Simulation summary

AgRuF6 (P-31c, No. 163), point defect Ir_{Ru}, sublattice concentration 1/6 | GGA-PBEsol | net spin magnetic moment per cell: 17 μB | largest on-site spin moment: 1.665 μB
Cs2NaBiCl6 (Fm-3m), S substituting for Cl, 1 in 18 | r²SCAN | net spin magnetic moment per cell: 1 μB
corundum-type In2O3, point defect Cu_{In}, Cu doping level: 25% | LDA | net spin magnetic moment per cell: 0.000 μB | largest on-site spin moment: 0.000 μB
post-perovskite MgSiO3, point defect Co_{Mg}, sublattice concentration 1/6 | PBEsol+U | net spin magnetic moment per cell: 3 μB | largest on-site spin moment: 2.606 μB